Formula  Symmetry  System  Functional  Work function [eV]
CoRe₃  No. 223  (211) surface, spin-paired calculation  GGA-PBEsol  4.79